At the HSE06, with a core hole level, Ca6La6ScGa6Al6Hf6SbO48 [P1] shows a range of the O 1s binding energies over the sites in HSE06 of 1.35 eV.